| Formula | Space group | Case | Theory | 3rd-order/2nd-order force ratio in percent for thermal displacements with classical statistics | Percentage share of four-phonon interactions in the scattering of heat-conducting phonons | Tunnelling contribution as a percentage of thermal conductivity |
|---|---|---|---|---|---|---|
| ZnCrN2 | Pna2_1, #33 | at 600 kelvin | DFT (r2SCAN) | 25 | 12 | 3 |
| Ba3ScRhO6 | R-3c, #167 | at 300 kelvin | DFT (r2SCAN) | 15 | 4 | 6 |
| BaB4S7 | Pmn2_1, #31 | at 300 kelvin | DFT (r2SCAN) | 14 | 6 | 4 |
| SrCaF4 | I41/amd | at 300 K | DFT (r2SCAN) | 20 | 9 | 12 |
| NaErO2 | R-3m, #166 | at 600 kelvin | DFT (r2SCAN) | 25 | 16 | 6 |
| FeB-type zirconium monogermanide | - | at 600 kelvin | DFT (r2SCAN) | 19 | 13 | 3 |
| Ba2CuTaO6 | Fm-3m, #225 | at 300 kelvin | DFT (r2SCAN) | 17 | 5 | 4 |
| W3MoTe6Se2 | P-6m2 | at 600 K | r2SCAN+rVV10 | 19 | 5 | 0.00 |
| Ti4C3N | Pm-3m, #221 | at 600 kelvin | DFT (r2SCAN) | 13 | 6 | 2 |
| La2Cu2O5 | P4_2/m, #84 | at 300 kelvin | DFT (r2SCAN) | 17 | 3 | 6 |
| osbornite (titanium(III) nitride) | - | at 600 kelvin | DFT (r2SCAN) | 18 | 38 | 1 |
| α-WB | I41/amd | at 600 K | DFT (r2SCAN) | 16 | 5 | 3 |